## Pb5Ge3O8 (space group I4mm, #107)
r²SCAN results
ΔH_f: -1.22 eV atom⁻¹